Computed values

When F on O's site next to a vacancy of O in α-quartz SiO2 (P3221) (net spin 1 μB at charge 0 and 0 μB at charge -1, in a metastable form at charge 0) is calculated with DD-r2SCAN (remark: it has rearranged away from the named sites), the mass-weighted displacement ΔQ between the charge states (0/-1) is 7.90 amu^½ Å and the largest displacement of an atom between the charge states (0/-1) is 0.74 Å.
When substitutional Ga on the Ti site in rutile TiO2 (net spin 1 μB at charge 0 and 0 μB at charge -1) is calculated with DD-r2SCAN (remark: depends on the cell's size), the mass-weighted displacement ΔQ between the charge states (0/-1) is 3.54 amu^½ Å and the largest displacement of an atom between the charge states (0/-1) is 0.27 Å.